formula & case & theory & remark & result \\
\hline
δ-Ni2Si(100) slab with one atom of its terminating Ni plane replaced by Mo & cell edges b₀ < a₀ < c₀ & rev-vdW-DF2 & this method missed its lab check on pure metals & segregation energy (from the like site 4.4 Å deep, negative if this site is favored) 0.72 eV \\
CH2CCCCH/Mo(110) & - & rev-vdW-DF2 & this method missed its lab check & formation energy (against CH4(g) and H2(g)) 4.26 eV \\